First-principles data

r²SCAN+rVV10 predicts that RbLa4InTe4 [C2/m] has a net magnetic moment μ of 0.00 Bohr magnetons per atom.
r²SCAN+rVV10 gives the (001) facet of monoclinic MoNb2O10Ti [No. 4] an ionisation potential from a semi-local functional of 8.32 eV and an electron affinity (semilocal DFT) of 6.58 eV.
r²SCANh predicts that tetragonal Be8Ge7P16Ru [No. 81] has a ΔE_f of -0.33 eV/atom.
r2SCAN predicts that cubic BaO4Rb2Si [No. 198] has a decomposition energy (negative if stable) of -7 meV/atom.
HSE06 predicts that monoclinic La2MgO6Ti [No. 14] has a ΔE_f of -3.40 eV/atom.
r2SCAN predicts that Mo has a ΔE_f of 0.00 eV/atom.
r2SCAN gives tetragonal Hf2Sc2Si3Zr [No. 127] (remark: the magnetic order is undecided) a highest magnetic moment on any atom of 0.60 μ_B, a volume magnetization μ_0M of 0.18 T and a Fermi-level spin polarization magnitude of 16 %.
r2SCAN predicts that trigonal NOTi6 [No. 163] has a density ρ of 4.84 g/cc, a decomposition energy (negative if stable) of 17 meV/atom, a crystal binding energy relative to isolated atoms of 5.77 eV/atom and a density of states at the Fermi level of 0.48 per eV per atom.
r2SCAN gives Cs2Zr6TiTa2C6Bi4 [R-3] (remark: the magnetic order is undecided) a net magnetic moment μ of 0.05 Bohr magnetons per atom.
r2SCAN predicts that orthorhombic Ag2O3Si [No. 19] has a ΔE_f of -1.58 eV/atom.
r2SCAN gives the (103) facet of orthorhombic CLa3Sb [No. 62] a surface formation energy of 0.78 J m⁻².
HSEsol predicts that monoclinic GeIn18S35Sb6 [No. 6] has a theoretical energy gap of 1.49 eV.
r²SCAN+rVV10 predicts that trigonal Nb3Ta4Te14 [No. 143] has a volume per atom of 27.6 A^3/atom.
r2SCAN gives rhombohedral Ag13O37Sb12 [No. 146] a volume per atom of 13.5 A^3/atom.
r2SCAN gives cubic Hf6Pd16Si7 [No. 225] a shear modulus of 77 GPa and a Young's modulus of elasticity of 205 GPa.
RPBE against the same mixture relaxed again gives orthorhombic Ca2HfO4 [No. 26] (compare: mixture) a RPBE formation energy with respect to the mixture of competing phases of 28 meV/atom.